First-principles data

At the HSE06 level, a vacancy on the silicon sublattice next to a phosphorus-for-silicon substitution (V_Si–P_Si) in quartz (silicon(IV) oxide) (space group P3_221, trigonal) (net spin 1 μB at charge -2 and 0 μB at charge -3, in a metastable form at charge -3) (remark: one charge is never the lowest (negative U); an unsure charge correction) shows a (2-/3-) CTL above the VBM of 5.35 eV and a (2-/3-) CTL below the CBM of 2.47 eV.

According to HSE06, the hydrogen interstitial next to a carbon interstitial (H_i–C_i) in cubic diamond (carbon) (net spin 0 μB at charge +1 and 1 μB at charge 0) has a (1+/0) CTL above the VBM of 1.09 eV and a (1+/0) CTL below the CBM of 4.20 eV.

According to DD-r2SCAN, a carbon-on-silicon antisite next to a boron-for-silicon substitution (C_Si–B_Si) in 3C-carborundum (in its lowest form at each charge) (remark: the pair may not be bound; not checked against measurements) has a (0/1-) CTL above the VBM of 1.13 eV, a pressure coefficient of the (0/-1) transition level relative to the valence band maximum of -15 meV/GPa and a pressure coefficient of the depth of the (0/-1) charge transition level below the conduction band edge of 13 meV/GPa.

According to HSE06, Al on Ga's site next to Zn on Ga's site in wurtzite GaN (space group P63mc) (net spin 1 μB at charge 0 and 0 μB at charge -1) has a (0/1-) CTL above the VBM of 0.33 eV and a (0/1-) CTL below the CBM of 2.89 eV.